Mn2PbI6 (C2/m, #12), freestanding sheet, 1 layer thick
functional: rVV10
IP: 5.71 eV

Bi2Te3 (bismuth telluride), neutral Te vacancy defect (site 3 of 3) in a sheet, supercell of 30 atoms
functional: PBEsol
IP: 4.81 eV

Ag2GeSTe2 (Cmc2_1, #36), (010) slab, 3.6 Å thick film
functional: HSE12s
IP: 5.82 eV

SrNiH6 (R-3m), (11-20) surface, 4.7 Å film
functional: PBEsol
IP: 5.40 eV

AcOBr (actinium oxybromide) (P4/nmm, #129), (100) slab, 4.3 Å thick film
functional: r²SCAN
IP: 6.76 eV

ZnTiO3 (Cmc21), (010) surface, 13.7 Å film
functional: r2SCAN+rVV10
IP: 6.50 eV

ScSbO4 (P2_1/c, #14), (001) slab, 7.9 Å thick film
functional: r2SCAN+D3(BJ)
IP: 7.05 eV

ScNbO4 (C2/c), (010) surface, 5.2 Å film
functional: HSE06
remark: doubtful: the cells may differ in a second way, such as a distortion that only some of them made, so their differences needn't come from the stated change
IP: 7.54 eV

BiSrNa, (10-10)-oriented slab, thickness ≈ 7 Å, indices referred to the ordered cell
functional: PBEsol+D3(BJ)
IP: 3.16 eV

NaLuSe2 (R-3m), (11-20) surface, 4.0 Å film
functional: HSE06
IP: 6.21 eV

Mg2C (Fm-3m), (111) surface, 12.5 Å film
functional: WC
IP: 3.02 eV

CrLiBr4 (P2/m, #10), freestanding sheet, 1 layer thick
functional: HSE06
IP: 7.29 eV